At the transition-state theory on RPBE with r2SCAN+rVV10's prefactor level, an isolated Mo adatom on Ta(110) with 25% Pd in the top layer (remark: not checked against measurements; the added element's arrangement is assumed; the prefactor is assumed, and may be tenfold off) shows a Γ$_{ex}$ per path for adatom exchange with a surface atom at 25 °C of 9.8e-05 s⁻¹, a Γ$_{ex}$ per path for adatom exchange with a surface atom at 100 °C of 0.23 s⁻¹, a Γ$_{ex}$ per path for adatom exchange with a surface atom at 250 °C of 1600 s⁻¹ and a Γ$_{ex}$ per path for adatom exchange with a surface atom at 400 °C of 220000 s⁻¹. At the transition-state theory on PBEsol with r2SCAN+rVV10's prefactor level, a single Ir adatom on one layer of pseudomorphic Cu on Ir(111) (remark: not checked against measurements; the added element's arrangement is assumed; the prefactor is assumed, and may be tenfold off) shows a Γ$_{ex}$ per path for adatom exchange with a surface atom at 25 °C of 4.7e+09 s⁻¹, a Γ$_{ex}$ per path for adatom exchange with a surface atom at 100 °C of 1.6e+10 s⁻¹ and a Γ$_{ex}$ per path for adatom exchange with a surface atom at 250 °C of 6.7e+10 s⁻¹.